Simulation summary

Within r2SCAN meta-GGA, the germanium(111)–ScAu interface is found to have an interfacial energy γ of 0.01 J m-2. Within r2SCAN meta-GGA, the silicon(100)–Hf2Pd interface is found to have an interfacial energy γ of 0.16 J m-2. Within r2SCAN meta-GGA, the cadmium telluride (001)–YCu2 interface is found to have an interfacial energy γ of -0.66 J m-2. Within r²SCAN with HSE06 band edges, ZrIr3 on InAlP2(110) (remark: this method failed its lab check) is found to have an electron injection barrier of 0.88 eV and a hole injection barrier of 1.35 eV.